Task: estimate the r2SCAN result for NbZn$_{16}$ in Cmcm, #63.
Answer: closest Zn–Zn contact distance 2.47 Å and nearest-neighbour bond length d(Nb–Zn) 2.75 Å

Task: estimate the r²SCAN+rVV10 result for Nb$_{5}$Te$_{8}$ in P312, #149.
Answer: average net Bader charge per Nb atom 1.13 e and average net Bader charge per Te atom -0.70 e